At the hybrid DFT (HSE06) level, a vacancy of Al next to a vacancy of O in theta-Al2O3 (C2/m) (charge 0, spin 1/2, on the Al site with 4 O at a mean 1.77 Å and the O site with 3 Al at a mean 1.83 Å, about Cs symmetry, nucleus: O with 4 Al at 1.81 to 2.03 Å, 2.61 Å from the atom with the most spin, mean of 2 alike) shows a p-orbital spin population in the atom's PAW sphere of 0.025 electrons.
According to ωB97M-V//ωB97X-D3(BJ), the gas-phase dissociative ionization e⁻ + GeHMeCl2 → GeMeCl2⁺ + H + 2 e⁻ (remark: not checked against measurements) has a minimum energy thermochemically required for the reaction at 0 K of 11.04 eV.
At the hybrid DFT (HSE06) level, Si_{N} in beta-Si₃N₄ (charge +2, spin 1/2, on the N site with 3 Si at a mean 1.73 Å, about C1 symmetry, nucleus: Si with 3 N at 1.68 to 1.70 Å and 1 Si at 2.33 Å, 2.33 Å from the atom with the most spin) (remark: the isotropic part lacks core polarization) shows a ²⁹Si A-tensor principal component of least magnitude of -49.0 MHz, a middle principal silicon-29 HFC value by magnitude of -50.2 MHz and a largest-magnitude principal value of the ²⁹Si hyperfine tensor of -108 MHz.
At the B2GP-PLYP-D3(BJ)//ωB97X-D3(BJ) level, the gas-phase dissociative ionization e⁻ + HfI(NMe2)3 → HfI(NMe2)2⁺ + NMe2 + 2 e⁻ (remark: not checked against measurements) shows a minimum energy thermochemically required for the reaction at 0 K of 10.22 eV.
According to rev-vdW-DF2, C₂H₄(ads) → CH₂CH(ads) + H(ads) on Si-terminated NbSi₂(101̄2) (remark: this method missed its lab check) has an E_a from the adsorbed reactant of 0.85 eV and an apparent activation energy relative to the gas-phase reactant of -0.31 eV.
At the DFT-LDA level, (Ga, Ta) co-doped SrTiO₃ perovskite (1 Ga and 1 Ta on Ti sites per 8 f.u.) (lowest arrangement found, stress-free, space group R-3, pseudocubic axes a ≤ b ≤ c, single domain at 0 K and fixed strain) (remark: the same calculation in r2SCAN+rVV10 missed its lab check; a very soft mode makes the permittivity uncertain along one axis; functionals disagree over twofold along one direction; functionals disagree on whether it's polar; omits the quantum motion that keeps real SrTiO3 non-polar) shows a min. principal dielectric constant (static) of 310, an intermediate principal static relative permittivity of 310 and a maximum principal static relative permittivity of 1040.
At the r2SCAN+rVV10 level, the Fe_Li defect at the (112̄0) 180° domain wall in R3c LiNbO₃ (the Y wall, charge +2, defect at (0.25, 0.25, 0.25) of the non-polar parent's rhombohedral cell, one defect per 82 Å² of wall) (remark: not checked against measurements; uncorrected for its images' field, which can attract the wall) shows an energy barrier for the DW to step through the point defect, easy direction of motion of 0.723 eV, a barrier to the wall stepping through the defect in the less favourable direction of 0.792 eV, an overall energy barrier for the domain wall to pass the defect, easier direction of 0.800 eV and a ΔE_barrier for the DW to pass the defect, overall, harder direction of 0.829 eV.
At the hybrid DFT (HSE06) level, O on P's site in zinc-blende GaP (F-43m) (net spin 0 μB at charge +1 and 1 μB at charge 0) (remark: this level is far from its measurements; such values missed their lab check) shows an E_rel (q = +1, from the q = 0 geometry) of 0.43 eV, an electron–phonon coupling strength (Huang–Rhys factor) in charge state +1, from the geometry of charge state 0 of 26, an effective vibrational energy ħΩ of the charge +1 state along the +1/0 configuration coordinate of 16 meV, an E_rel (q = 0, from the q = +1 geometry) of 0.30 eV, an electron–phonon coupling strength (Huang–Rhys factor) in charge state 0, from the geometry of charge state +1 of 19 and an effective vibrational energy ħΩ of the charge 0 state along the +1/0 configuration coordinate of 15 meV.
At the r2SCAN+rVV10 level, In_4 on bare β-Mo₂N-type tetragonal W₂N(001) (unreacted with the surface) (remark: this method missed its lab check; the program warned about an electronic state; the slab's magnetism may be an artefact; the surface is metastable, as it has a lower form) shows an energy of the heaped or upright form less the flat-lying form of 0.90 eV.
According to r2SCAN+rVV10, B-doped wurtzite Al₀.₇₅Sc₀.₂₅N with B on 8.33% of cation sites (stress-free, one quasi-random Al32Sc12B4N48 cell) (remark: the same calculation in HSE06 missed its lab check) has a theoretical VBM–CBM gap (counting any defect levels) of 2.55 eV.
According to B3LYP-D4/C-PCM, the second transition state in the aqueous cleavage of the Si-O bond of Si(OSi(OH)3)2F-OSi(OH)3 (a cluster model of SiO2) by water (3 further explicit waters, in pure water, associative path; at this point: H transfer) has a Si–O distance to the leaving group of 1.662 Å and a magnitude of the unstable-mode frequency of 372 1/cm.
According to rev-vdW-DF2//r2SCAN+rVV10, the etch step (*Ge)2(*SiH)GeH + H2O2(g) → (*Ge)(*SiH)GeH(OH) + *Ge(OH) (H2O2 breaking the Ge-Ge back bond) on Si0.5Ge0.5(100)-(2×1), with one H on each dimer atom (1.22 nm² cell) (remark: not checked against measurements; one random arrangement of the alloy; other bonds change too) has a ΔE_rxn (separated reactants → product) of -2.63 eV.
At the r2SCAN+rVV10 level, CO adsorbed on TiN(111), with a full layer of O in the places of the next N (coverage 1.08 per nm², intact) (remark: not checked against measurements; an idealized termination) shows an electronic adsorption energy ΔE_ads, exothermic negative of -0.13 eV.
At the binary-encounter-Bethe (BEB) theory on Hartree-Fock orbitals with an ωB97M-V threshold level, gaseous GeMe2 (name: dimethylgermanium) (remark: not checked against measurements; a structure keeps a stray imaginary mode) shows an electron-impact ionisation rate coefficient for Maxwellian electrons at kT = 2 eV of 6.1e-16 m³/s, an electron-impact ionisation rate coefficient for Maxwellian electrons at kT = 3 eV of 3.6e-15 m³/s, an electron-impact ionisation rate coefficient for Maxwellian electrons at kT = 5 eV of 1.9e-14 m³/s and an electron-impact ionisation rate coefficient for Maxwellian electrons at kT = 10 eV of 8.2e-14 m³/s.
At the scalar-relativistic PBE0 level, an isolated pair of neutral Rh and Ba atoms (lowest electronic state found, relative to the separate atoms) (remark: not checked against measurements) shows an E_int at R = 1.4 Å of 36.69 eV, an E_int at R = 1.5 Å of 21.03 eV, an E_int at R = 1.6 Å of 11.09 eV, an E_int at R = 1.8 Å of 1.014 eV, an E_int at R = 2 Å of -2.443 eV and an E_int at R = 2.2 Å of -3.159 eV.
At the r2SCAN-D4//ωB97X-D3(BJ) level, the gas-phase dissociation HfCp2(OMe)2 → HfCp2(OMe) + OCH3 (remark: not checked against measurements) shows a ΔE_diss(0 K) of 4.11 eV.